Simulation summary

At the RPBE level, diffusion of tin along the Σ3 (112)[1-10] symmetrical tilt grain boundary in body-centered cubic molybdenum (remark: the same calculation in r2SCAN missed its lab check) shows a Q along [1-10] (formation + migration) of 3.57 eV, a Q along [11-1] (formation + migration) of 3.31 eV, an activation energy difference relative to bulk diffusion, along the easiest direction of -0.40 eV and a Q<sub>gb</sub>,min − Q<sub>bulk</sub> + E<sub>seg</sub> of -0.64 eV.